Computed values

According to r2SCAN, cleavage along a (10-10) plane decorated with Cu interstitials in GaN (P63mc) (hexagonal wurtzite, copper sheet concentration 1.51 atoms per nm² or 1 for every 4 primitive 2D cells, uncharged cell, split between atomic planes spaced 1.84 Å, each surface exposing both Ga and N) has a rigid-body separation energy E_sep at a crack opening of 0.25 Å of 0.425 J/m², a rigid-body separation energy E_sep at a crack opening of 0.45 Å of 1.018 J/m², a rigid-body separation energy E_sep at a crack opening of 0.65 Å of 1.618 J/m², a rigid-body separation energy E_sep at a crack opening of 0.9 Å of 2.262 J/m², a rigid-body separation energy E_sep at a crack opening of 1.4 Å of 3.099 J/m² and a rigid-body separation energy E_sep at a crack opening of 2.2 Å of 3.642 J/m².
According to r2SCAN, cleavage fracture on (0001) planes in AlN (P63mc) (wz, cut across a 1.90 Å interplanar spacing, Al/N terminations on opposite sides) (remark: may depend on the slab's thickness) has an ideal work of separation (rigid, fully separated) of 7.958 J/m².
At the r2SCAN level, cleavage fracture on (10-11) planes in VSi2 (P6222) (C40 structure, corrugated cleavage plane with the two sides interlocking by 0.03 Å, Si-terminated on both sides) (remark: r2SCAN probably overstates the clean faces' magnetism; this cut was chosen for its relaxed work, and a flat one may break fewer bonds) shows a rigid-body separation energy E_sep at a crack opening of 0.15 Å of 0.149 J/m², a rigid-body separation energy E_sep at a crack opening of 0.3 Å of 0.514 J/m², a rigid-body separation energy E_sep at a crack opening of 0.45 Å of 0.989 J/m², a rigid-body separation energy E_sep at a crack opening of 0.6 Å of 1.520 J/m², a rigid-body separation energy E_sep at a crack opening of 0.8 Å of 2.224 J/m² and a rigid-body separation energy E_sep at a crack opening of 1.05 Å of 3.012 J/m².
At the r2SCAN level, cleavage through a sheet of Cu on Ru sites in the (0001) plane of Ru (P63/mmc) (5.26 Cu per nm² or 1 per 3 primitive cells of the plane, neutral cell, cut between atomic planes 2.13 Å apart) shows a rigid-body separation energy E_sep at a crack opening of 2.2 Å of 4.703 J/m² and an ideal work of separation (rigid, fully separated) of 5.135 J/m².
At the r2SCAN level, brittle cleavage along a (100) sheet of Ta solutes occupying Cu lattice sites in Cu (Fm-3m) (3.92 Ta atoms/nm² (1 per 4 primitive surface cells), charge-neutral supercell, cleaved between atomic layers 1.79 Å apart) shows a rigid-body separation energy E_sep at a crack opening of 2.2 Å of 3.557 J/m² and an ideal work of separation (rigid, fully separated) of 3.944 J/m².
At the r2SCAN level, cleavage fracture on (0001) planes in ZnS (P63mc) (wz, cut across a 2.34 Å interplanar spacing, Zn/S terminations on opposite sides) (remark: may depend on the slab's thickness) shows an ideal work of separation (rigid, fully separated) of 3.292 J/m².
At the r2SCAN level, brittle cleavage along a (111) sheet of P solutes occupying Si lattice sites in CoSi2 (Fm-3m) (fluorite-type structure, 2.05 P per nm² (1 per 4 primitive surface cells), charge-neutral cell, cleaved between atomic planes 1.53 Å apart, Si-terminated on both sides) shows a rigid-body separation energy E_sep at a crack opening of 2.2 Å of 3.019 J/m² and an ideal work of separation (rigid, fully separated) of 3.173 J/m².
At the r2SCAN level, cleavage fracture on (010) planes in Si2N2O (Cmc21) (Si2N2O-type (a > b > c), N termination on both surfaces, cleavage between atomic layers 1.37 Å apart) shows a rigid-body separation energy E_sep at a crack opening of 1.4 Å of 5.194 J/m², a rigid-body separation energy E_sep at a crack opening of 1.9 Å of 5.840 J/m², a rigid-body separation energy E_sep at a crack opening of 2.6 Å of 6.132 J/m², a rigid-body separation energy E_sep at a crack opening of 3.6 Å of 6.235 J/m² and an ideal work of separation (rigid, fully separated) of 6.261 J/m².